formula, case, theory, remark, result
an isolated pair of neutral S and Pb atoms, "lowest electronic state found, head-on collision, by centre-of-mass energy", scalar-relativistic CCSD(T), not checked against measurements, closest-approach distance at 300 eV 0.856 Å; closest-approach distance at 1000 eV 0.615 Å; closest-approach distance at 3000 eV 0.4282 Å
an isolated pair of neutral Li and Se atoms, "lowest electronic state found, head-on collision, by centre-of-mass energy", scalar-relativistic PBE0, not checked against measurements, closest-approach distance at 1 eV 1.534 Å; closest-approach distance at 3 eV 1.423 Å; closest-approach distance at 10 eV 1.206 Å; closest-approach distance at 30 eV 0.934 Å; closest-approach distance at 100 eV 0.667 Å; closest-approach distance at 300 eV 0.4674 Å
strontium–tantalum neutral-atom pair in isolation, "lowest state found, impact parameter b = 0, vs. Ecm", scalar-relativistic LDA, not checked against measurements, closest-approach distance at 300 eV 0.934 Å; closest-approach distance at 1000 eV 0.691 Å; closest-approach distance at 3000 eV 0.511 Å
krypton–niobium neutral-atom pair in isolation, "lowest state found, impact parameter b = 0, vs. Ecm", scalar-relativistic LDA, not checked against measurements, closest-approach distance at 1000 eV 0.635 Å; closest-approach distance at 3000 eV 0.457 Å
an isolated pair of neutral Na and Ta atoms, "lowest electronic state found, head-on collision, by centre-of-mass energy", scalar-relativistic CCSD(T), "not checked against measurements; lacks spin-orbit coupling, which matters here", closest-approach distance at 30 eV 1.279 Å; closest-approach distance at 100 eV 0.980 Å
an isolated pair of neutral In and Sb atoms, "lowest electronic state found, head-on collision, by centre-of-mass energy", scalar-relativistic r2SCAN, not checked against measurements, closest-approach distance at 1000 eV 0.728 Å; closest-approach distance at 3000 eV 0.526 Å
isolated neutral Ga–Ga atom pair, "lowest state found, impact parameter b = 0, vs. Ecm", scalar-relativistic LDA, not checked against measurements, closest-approach distance at 1 eV 1.772 Å; closest-approach distance at 3 eV 1.667 Å; closest-approach distance at 10 eV 1.474 Å; closest-approach distance at 30 eV 1.249 Å; closest-approach distance at 100 eV 1.001 Å; closest-approach distance at 300 eV 0.792 Å
sulfur–yttrium neutral-atom pair in isolation, "lowest state found, impact parameter b = 0, vs. Ecm", scalar-relativistic MP2, not checked against measurements, closest-approach distance at 1000 eV 0.531 Å; closest-approach distance at 3000 eV 0.3573 Å
fluorine–scandium neutral-atom pair in isolation, "lowest state found, impact parameter b = 0, vs. Ecm", scalar-relativistic Hartree-Fock, not checked against measurements, closest-approach distance at 1000 eV 0.377 Å; closest-approach distance at 3000 eV 0.2311 Å
iron–hafnium neutral-atom pair in isolation, "lowest state found, impact parameter b = 0, vs. Ecm", scalar-relativistic r2SCAN, not checked against measurements, closest-approach distance at 300 eV 0.833 Å; closest-approach distance at 1000 eV 0.632 Å; closest-approach distance at 3000 eV 0.4584 Å
selenium–tantalum neutral-atom pair in isolation, "lowest state found, impact parameter b = 0, vs. Ecm", scalar-relativistic PBE0, not checked against measurements, closest-approach distance at 1000 eV 0.671 Å; closest-approach distance at 3000 eV 0.4963 Å
titanium–palladium neutral-atom pair in isolation, "lowest state found, impact parameter b = 0, vs. Ecm", scalar-relativistic r2SCAN, not checked against measurements, closest-approach distance at 1000 eV 0.595 Å; closest-approach distance at 3000 eV 0.4097 Å
an isolated pair of neutral N and Ge atoms, "lowest electronic state found, head-on collision, by centre-of-mass energy", scalar-relativistic CCSD(T), not checked against measurements, closest-approach distance at 1 eV 1.323 Å; closest-approach distance at 3 eV 1.275 Å; closest-approach distance at 10 eV 1.166 Å; closest-approach distance at 30 eV 1.008 Å; closest-approach distance at 100 eV 0.781 Å; closest-approach distance at 300 eV 0.568 Å
isolated neutral Zn–Zn atom pair, "lowest state found, impact parameter b = 0, vs. Ecm", scalar-relativistic LDA, not checked against measurements, closest-approach distance at 1000 eV 0.554 Å; closest-approach distance at 3000 eV 0.389 Å
chromium–barium neutral-atom pair in isolation, "lowest state found, impact parameter b = 0, vs. Ecm", scalar-relativistic MP2, "not checked against measurements; less sure, as one determinant describes the pair poorly; far from CCSD(T), as second order isn't enough", closest-approach distance at 10 eV 1.622 Å
an isolated pair of neutral In and Au atoms, "lowest electronic state found, head-on collision, by centre-of-mass energy", scalar-relativistic MP2, not checked against measurements, closest-approach distance at 1 eV 1.958 Å; closest-approach distance at 3 eV 1.886 Å; closest-approach distance at 10 eV 1.734 Å; closest-approach distance at 30 eV 1.533 Å; closest-approach distance at 100 eV 1.269 Å; closest-approach distance at 300 eV 1.014 Å
argon–gold neutral-atom pair in isolation, "lowest state found, impact parameter b = 0, vs. Ecm", scalar-relativistic r2SCAN, not checked against measurements, closest-approach distance at 1000 eV 0.619 Å; closest-approach distance at 3000 eV 0.4353 Å
molybdenum–lanthanum neutral-atom pair in isolation, "lowest state found, impact parameter b = 0, vs. Ecm", scalar-relativistic r2SCAN, not checked against measurements; r2SCAN's free La atom has a configuration that isn't the lowest in CCSD(T), closest-approach distance at 1 eV 1.838 Å; closest-approach distance at 3 eV 1.769 Å; closest-approach distance at 10 eV 1.633 Å; closest-approach distance at 30 eV 1.451 Å; closest-approach distance at 100 eV 1.207 Å
tin–antimony neutral-atom pair in isolation, "lowest state found, impact parameter b = 0, vs. Ecm", scalar-relativistic ωB97M-V, not checked against measurements, closest-approach distance at 1000 eV 0.733 Å; closest-approach distance at 3000 eV 0.529 Å
sulfur–niobium neutral-atom pair in isolation, "lowest state found, impact parameter b = 0, vs. Ecm", scalar-relativistic LDA, not checked against measurements, closest-approach distance at 1000 eV 0.533 Å; closest-approach distance at 3000 eV 0.363 Å
nitrogen–cobalt neutral-atom pair in isolation, "lowest state found, impact parameter b = 0, vs. Ecm", scalar-relativistic r2SCAN, not checked against measurements, closest-approach distance at 1000 eV 0.3599 Å; closest-approach distance at 3000 eV 0.2235 Å
an isolated pair of neutral Fe and Cd atoms, "lowest electronic state found, head-on collision, by centre-of-mass energy", scalar-relativistic Hartree-Fock, not checked against measurements, closest-approach distance at 1000 eV 0.609 Å; closest-approach distance at 3000 eV 0.4335 Å
nitrogen–sodium neutral-atom pair in isolation, "lowest state found, impact parameter b = 0, vs. Ecm", scalar-relativistic r2SCAN, not checked against measurements, closest-approach distance at 1 eV 1.616 Å; closest-approach distance at 3 eV 1.474 Å; closest-approach distance at 10 eV 1.194 Å; closest-approach distance at 30 eV 0.895 Å; closest-approach distance at 100 eV 0.639 Å; closest-approach distance at 300 eV 0.4516 Å
an isolated pair of neutral Cr and Ga atoms, "lowest electronic state found, head-on collision, by centre-of-mass energy", scalar-relativistic CCSD(T), not checked against measurements, closest-approach distance at 3000 eV 0.3742 Å
nitrogen–silicon neutral-atom pair in isolation, "lowest state found, impact parameter b = 0, vs. Ecm", scalar-relativistic MP2, not checked against measurements; the basis may hold a barely bound electron too tightly, closest-approach distance at 3000 eV 0.1747 Å
zinc–lutetium neutral-atom pair in isolation, "lowest state found, impact parameter b = 0, vs. Ecm", scalar-relativistic CCSD(T), not checked against measurements, closest-approach distance at 1 eV 2.257 Å; closest-approach distance at 10 eV 1.675 Å; closest-approach distance at 30 eV 1.377 Å; closest-approach distance at 100 eV 1.095 Å
oxygen–rhodium neutral-atom pair in isolation, "lowest state found, impact parameter b = 0, vs. Ecm", scalar-relativistic ωB97M-V, not checked against measurements, closest-approach distance at 1000 eV 0.4464 Å; closest-approach distance at 3000 eV 0.2909 Å
rhodium–tantalum neutral-atom pair in isolation, "lowest state found, impact parameter b = 0, vs. Ecm", scalar-relativistic PBE0, "not checked against measurements; lacks spin-orbit coupling, which matters here", closest-approach distance at 1 eV 1.680 Å; closest-approach distance at 3 eV 1.634 Å; closest-approach distance at 10 eV 1.525 Å; closest-approach distance at 30 eV 1.369 Å; closest-approach distance at 100 eV 1.152 Å
carbon–germanium neutral-atom pair in isolation, "lowest state found, impact parameter b = 0, vs. Ecm", scalar-relativistic LDA, not checked against measurements, closest-approach distance at 1000 eV 0.3647 Å; closest-approach distance at 3000 eV 0.2227 Å
an isolated pair of neutral B and I atoms, "lowest electronic state found, head-on collision, by centre-of-mass energy", scalar-relativistic r2SCAN, not checked against measurements, closest-approach distance at 1000 eV 0.4106 Å; closest-approach distance at 3000 eV 0.2577 Å
silicon–indium neutral-atom pair in isolation, "lowest state found, impact parameter b = 0, vs. Ecm", scalar-relativistic LDA, not checked against measurements, closest-approach distance at 1 eV 1.838 Å; closest-approach distance at 3 eV 1.734 Å; closest-approach distance at 10 eV 1.536 Å; closest-approach distance at 30 eV 1.290 Å; closest-approach distance at 100 eV 1.013 Å; closest-approach distance at 300 eV 0.786 Å
an isolated pair of neutral S and Pd atoms, "lowest electronic state found, head-on collision, by centre-of-mass energy", scalar-relativistic r2SCAN, not checked against measurements, closest-approach distance at 1000 eV 0.551 Å; closest-approach distance at 3000 eV 0.377 Å